First-principles data

At the r2SCAN+rVV10+SOC level, InGa₃Te₄ (P3m1) shows a formation energy of -0.4 eV/atom.